First-principles data

Within scalar-relativistic MP2, an isolated pair of neutral Ne and As atoms (lowest electronic state found, relative to the separate atoms) (remark: not checked against measurements) is found to have an interaction potential at an internuclear distance of 0.45 Å of 909.1 eV, an interaction potential at an internuclear distance of 0.5 Å of 670.8 eV, an interaction potential at an internuclear distance of 0.6 Å of 392.7 eV, an interaction potential at an internuclear distance of 0.7 Å of 238.7 eV, an interaction potential at an internuclear distance of 0.8 Å of 142.5 eV and an interaction potential at an internuclear distance of 0.9 Å of 85.02 eV.

polar orthorhombic (Pca21) ZrO2 with Y on 12.5% of the cation sites and compensating vacancies on 3.12% of the O sites, with the dopants clustered on neighbouring sites (stress-free, Zr28Y4O62 cell) was studied in LDA (remark: the polar phase is strongly distorted), where its lattice parameter a equals 5.194 Å, its b lattice parameter equals 5.062 Å and its lattice parameter c equals 5.087 Å.

the gas-phase formation of SiCl3N(CH3)2 and H2 from SiHCl3 and HN(CH3)2 by protonolysis was studied in PW6B95-D3(BJ)//ωB97X-D3(BJ) (remark: the same calculation in ωB97M-V missed its lab check on activation energies), where its activation enthalpy at 298 K relative to the separated reactants on the singlet surface equals 120.7 kJ mol⁻¹.

Within rev-vdW-DF2//r²SCAN+rVV10, the reaction B2H6(g) → BH3* + BH3(g) (dissociative adsorption; one BH3 stays on the Ge atom) at the two atoms of one dimer (bare Ge and bare Si) on otherwise H-covered Ge(001)-2×1 (2.56 nm² cell) (remark: r2SCAN+rVV10 missed its lab check on barriers; the products lie above the transition state; the saddle covers only part of the step) is found to have a surface reaction barrier from the adsorbed reactant, E_act of 0.28 eV, an ETS − E(separated reactants) of 0.03 eV and an overall activation energy, largest rise from any state to a later one, with desorption included of 0.71 eV.

Within optB88-vdW//rev-vdW-DF2, Ta(HBr)N* on the N-terminated ε-TaN(10-11) surface (remark: the same calculation in rev-vdW-DF2 missed its lab check) is found to have a ΔEf [Ta(s), HBr(g), NH3(g), H2(g) reference] of -1.26 eV.

Within B2GP-PLYP-D3(BJ)//ωB97X-D3(BJ), the gas-phase ion-pair dissociation e⁻ + GaCl(NH2) → Ga(NH2)⁺ + Cl⁻ + e⁻ (remark: not checked against measurements) is found to have an Eth (thermochemical, 0 K) of 7.43 eV.

Within r²SCAN ΔSCF, a Ga atom (neighbours O at 1.83, 1.85 and 1.87 Å; H at 1.63 Å; nearest metal Ga at 3.10 Å; 1.63 Å from the defect) at an O vacancy holding one H (charge +1; as H on metal; the missing O was bonded to 1 Ga and 2 Zn; nearest metals Ga at 1.7 Å, Zn at 1.8 Å, Zn at 2.4 Å, Zn at 3.3 Å and Zn at 3.4 Å) in amorphous InGaZnO4 of low density (5.53 g/cm³) (remark: not checked against measurements; a learned potential made the glass; without the cell's charged background, about 0.2 eV higher per unit of positive charge) is found to have a ΔBE(Ga 2p) relative to the Ga mean in the defect-free film of 0.44 eV.

Within rev-vdW-DF2//r²SCAN+rVV10, the etch step *OH + *OH → *O + H2O(g) (H2O forming from OH and a neighbouring OH; once the site has reacted with 2 HCl) on clean wurtzite ZnO(10-10) surface (1.34 nm² cell) (remark: not checked against measurements; the initial surface may have a lower form) is found to have a barrier height of 1.78 eV and a reverse barrier height referenced to the adsorbed products of 0.82 eV.

Within scalar-relativistic MP2, an isolated pair of neutral K and Mo atoms (lowest electronic state found, head-on collision, by centre-of-mass energy) (remark: not checked against measurements) is found to have a turning-point distance for a collision energy of 10 eV of 1.647 Å, a turning-point distance for a collision energy of 30 eV of 1.355 Å, a turning-point distance for a collision energy of 100 eV of 1.052 Å, a turning-point distance for a collision energy of 300 eV of 0.810 Å, a turning-point distance for a collision energy of 1000 eV of 0.565 Å and a turning-point distance for a collision energy of 3000 eV of 0.3862 Å.

the gas-phase oxidative addition CuI + NH3 → CuH(NH2)I was studied in PBE0-D3(BJ)//ωB97X-D3(BJ) (remark: the same calculation in ωB97M-V missed its lab check on transition metals' reaction enthalpies; a species has a lower, rearranged form; a species is a high-lying triplet, not what would really form), where its ΔH_rxn at 298 K equals 197.2 kJ mol⁻¹.

A vacancy–C defect pair (VO–CO) in alpha-Al2O3 (charge -1, spin 1/2, about C1 symmetry, nucleus: O with 4 Al at 1.88 to 1.99 Å, 1.95 Å from the atom with the most spin) was studied in DD-PBE0 on HSE06 geometries, where its ¹⁷O hyperfine coupling (Axx + Ayy + Azz)/3 equals -26.9 MHz, its anisotropic part b of the ¹⁷O hyperfine interaction (A∥ = a_iso + 2b) equals -3.69 MHz, its ¹⁷O NQCC equals 2.74 MHz and its Voronoi spin population of the atom equals 0.025 electrons.

Within r²SCAN + transition-state theory, V_O defect in amorphous In-Zn oxide, In/Zn = 1/3 (153-atom sample no. 1) (remark: a learned potential made the glass; not checked against measurements) is found to have a lg(D / cm² s⁻¹) at 100 °C, Fermi level at EC, with trapping at charge 0 of -12.7, a lg(D / cm² s⁻¹) at 200 °C, Fermi level at EC, with trapping at charge 0 of -10.4, a lg(D / cm² s⁻¹) at 300 °C, Fermi level at EC, with trapping at charge 0 of -9.0 and a lg(D / cm² s⁻¹) at 400 °C, Fermi level at EC, with trapping at charge 0 of -8.1.

Within r²SCAN+rVV10, a surface Ru atom (bonded to H and 9 Ru, and to N and Si of the adsorbate; 1.1 Å below the adsorbate-free surface's top heavy atom; one of 2 alike) beside reacted trisilylamine (split into H4NSi3 (on O and Ru) and 5 × H (on Ru)) on O(2×2)/Ru(0001) surface with hcp-site O at 1/4 ML coverage (coverage 0.99 per nm²) (remark: other products may be lower) is found to have a bond length d(Ru-H) of 1.91 Å, a length of the shortest ruthenium–ruthenium bond of 2.63 Å, a largest bonded Ru–Ru distance of 2.83 Å, a Ru–N bond length to the adsorbate of 2.22 Å and a Ru–Si bond length to the adsorbate of 2.43 Å.

Within r²SCAN+rVV10//rev-vdW-DF2, the reaction Co(acac)* → Co(CH3C(O)CHC(CH2)O)* + H* on Al/Co-terminated CoAl(110) (acac: acetylacetonate) (remark: this method puts whole depositions too far uphill; the energy of spin polarization is rev-vdW-DF2's; the program warned about an electronic state; the slab's lower magnetic state isn't used) is found to have a reaction energy E_rxn, non-interacting separate adsorbates of -0.34 eV.

Within HSE06, an H-occupied O vacancy in amorphous In-Ga oxide with In:Ga = 3:1 (16 sampled sites that can trap electrons, Fermi level at the conduction band minimum) (remark: a learned potential made the glass; not checked against measurements) is found to have a sites stable in the +1 charge state, as a share of all sites of 100 %.

Within r²SCAN-D4/SMD//B3LYP-D4, Si–O bond cleavage in Si(OSiH3)2(OH)-OSiH3 (a cluster model of SiO2) by H2F3⁻ in aqueous solution (3 further explicit waters, etchant at 1 mol/L, associative path) (remark: this method missed its lab check) is found to have a G(product complex) − G(separated reactants) at 25 °C of 12.7 kJ mol⁻¹.

the bond scission of adsorbed CH3OH that gives CH3O* and H* on tungsten (110) was studied in rev-vdW-DF2 (remark: this method missed its lab check), where its Ea from the adsorbed reactant equals 0.32 eV and its ETS − E(gas-phase reactant) equals -0.58 eV.

Within PBEsol on r²SCAN geometries, an extra Mg atom in amorphous SiO2 of ordinary density, built by bond switching (charge +2, mean over cells) (remark: not checked against measurements; the glass is a bond-switching model) is found to have an activation barrier for moving 10 Å from the ground-state site of 1.10 eV.

Within r²SCAN+rVV10, wurtzite Al0.67Sc0.33N with Be on 12.5% of the cation sites and compensating vacancies on 4.17% of the N sites (stress-free, one quasi-random Al26Sc16Be6N46 cell) (remark: this method missed its lab check) is found to have an ε∞ (E ⊥ c) of 5.07 and a high-frequency dielectric constant parallel to the c axis of 5.38.

The reaction O-H* + AlCl3 → O-AlCl2* + HCl (first ligand exchange) on Si(100)-(2×1), with one OH and one H on each dimer, and every OH on the same side of the row (1.18 nm² cell) was studied in HSE06-D3(BJ)//r²SCAN+rVV10 with a ωB97M-V cluster correction (remark: not checked against measurements), where its E(pre-reaction complex) − E(surface) − E(gas-phase reactant) equals -2.08 eV, its net energy change from isolated reactants to isolated products equals -1.21 eV, its reaction energy from isolated reactants to adsorbed products (before desorption) equals -1.66 eV and its desorption energy of the gas-phase product equals 0.45 eV.

an In dangling bond (backed by two As and one O) with added F near the interface of HfO2 on In-terminated InAs(001) (0.2 Å into the InAs from interface 1, the upper cation-terminated (001) face of InAs against HfO2) was studied in HSE06 (remark: one site in one model; the site was built around H, so may be tight; a lower structure may be missing; the passivant also bonds to other atoms; not checked against measurements), where its binding energy (positive if bound) relative to interstitial F 7.8 Å into the InAs (Fermi level at the VBM of InAs) equals 1.10 eV, its binding energy (positive if bound) relative to interstitial F 7.8 Å into the InAs (Fermi level at mid-gap of InAs) equals 1.17 eV and its binding energy (positive if bound) relative to interstitial F 7.8 Å into the InAs (Fermi level at the CBM of InAs) equals 1.17 eV.

Within r²SCAN, an Ag-on-Ga substitution (AgGa) in hexagonal GaN (remark: the spin is unsure) is found to have a number of unpaired spins in charge state +1 of 3, a number of unpaired spins in charge state 0 of 2, a number of unpaired spins in charge state -1 of 1, a number of unpaired spins in charge state -2 of 0.0, an Ag local moment for q = +1 (PAW sphere) of 0.56 μB and an Ag local moment for q = 0 (PAW sphere) of 0.42 μB.

gaseous iPr⁺ (singlet, cation of: isopropyl radical) was studied in ωB97X-D3(BJ), where its E_ZPE equals 2.420 eV.

An inhibitor layer of 1-hexene (bound by BuCHCH2 + H* → C6H13*) on amorphous SiO2 film surface with an areal OH density of 4.1/nm² (1.45 nm² cell) was studied in rev-vdW-DF2//r²SCAN+rVV10 (remark: r2SCAN+rVV10 missed its lab check on layers' densities and losses; one patch of a glass that a learned potential made; the slab has a lower form; this layer may not form), where its reaction energy per added molecule from 0 to 0.7 per nm² equals -1.20 eV, its reaction energy per added molecule from 0.7 to 1.4 per nm² equals -1.01 eV, its reaction energy per added molecule from 1.4 to 2.1 per nm² equals -1.03 eV, its reaction energy per added molecule from 2.1 to 2.8 per nm² equals -0.90 eV, its reaction energy per added molecule from 2.8 to 3.4 per nm² equals -0.71 eV and its reaction energy per added molecule from 3.4 to 4.1 per nm² equals 0.00 eV.

Within LDA, wurtzite GaN alloyed with Zn and Ti at 12.5% and 12.5% of the cation sites, respectively (stress-free, one quasi-random Ga36Zn6Ti6N48 cell, single domain) (remark: not checked against measurements) is found to have an elastic constant C11 of 327 GPa, an elastic constant C12 of 143 GPa, an elastic constant C13 of 116 GPa, an elastic constant C33 of 335 GPa and an elastic constant C44 of 81 GPa.

the m-HfO2(-111)-supported Ni_6 cluster (bare support) (lowest heaped or upright form) was studied in r²SCAN+rVV10, where its d_min(Ni-Ni) in the cluster equals 2.23 Å, its min. distance to a surface oxygen atom equals 1.91 Å, its net atomic charge summed over the cluster, Bader method equals 0.35 e, its net Hirshfeld spin moment of the cluster equals 4.2 μB and its adhesion energy of the cluster to the support, without cluster relaxation energy (positive = attractive) equals 6.90 eV.

Ge substituted at the Ta position in non-crystalline Ta36Si14N50 (mean over sites) was studied in PBEsol on r²SCAN geometries (remark: not checked against measurements; a learned potential made the glass; only 1 site gave a value; sites were chosen for an easy hop of the host's atom), where its impurity–vacancy binding energy with a neighboring V_Ta (positive values mean attraction) equals -0.03 eV, its hopping barrier to a neighbouring vacant Ta site equals 0.81 eV and its vacancy-assisted diffusion activation energy measured from the Ta self-diffusion value (difference of migration barriers, less the binding to the vacancy) equals -0.14 eV.

Within HISS, a peroxide center from intrinsic hole trapping (q = +2) in amorphous indium-gallium-zinc oxide with a metal atom ratio of 1:3:2 (on atoms within a few Å of an O site at the top of the valence band, originally bonded to Zn at 1.89 Å, Zn at 1.98 Å, In at 2.04 Å) (remark: a learned potential made the glass; not checked against measurements, and a related check on crystals missed; a single hole may be bound too weakly; one site in one model) is found to have a U_eff of 0.17 eV.

the first intermediate in the aqueous cleavage of the Si-Si bond of Si(SiH3)2(OH)-SiH3 (a cluster model of silicon) by HF2⁻ (4 further explicit waters, etchant at 1 mol/L, associative path; at this point: adduct) was studied in ωB97M-V/SMD//B3LYP-D4, where its Wiberg bond order between the central Si and the leaving Si equals 0.95, its central Si atomic charge (IAO) equals 0.58 e, its net atomic charge of the leaving Si from IAO population analysis equals 0.36 e and its Wiberg bond index of the newly formed Si–F bond equals 0.35.

Within r²SCAN + Landauer transport, the (-2 2 7)/(-5 5 3) asymmetric tilt boundary of fcc copper with a 45.0° rotation around the common [110] axis (remark: this method missed its lab check; a lower structure may exist; may depend on the cell's size; may not be converged) is found to have a specific resistance (resistance × area) of 0.171 fΩ m², an average electron reflection coefficient, incident from the (-2 2 7) grain of 16.3 %, an average electron reflection coefficient, incident from the (-5 5 3) grain of 16.0 % and a G/A (Landauer) of 0.9467 ×10¹⁵ S/m².

Within HSE06 ΔSCF, an Al atom (bonded to 4 As at 2.45 Å; 0.7 Å into the Al0.25Ga0.75As from the interface) in a stack of fully strained Al0.25Ga0.75As epilayer on GaAs(001) (remark: atoms' shifts narrowly missed their lab check; one small model of the interface; the alloy is an ordered stand-in; the frozen core made Al's shifts 12% off in test molecules) is found to have a ΔEB(Al 2p) referenced to the average line position inside the Al0.25Ga0.75As of 0.00 eV.

the reaction CpH* → (Cp)* + H* on Al/Ir-terminated IrAl(110) was studied in rev-vdW-DF2, where its d(C–H) at the transition state for the bond being cleaved equals 1.58 Å, its TS imaginary mode frequency with a frozen slab (absolute value) equals 1267 1/cm, its Bader charge on the adsorbate in the transition state (net) equals -0.67 e and its zero-point energy contribution to the forward activation barrier equals -0.18 eV.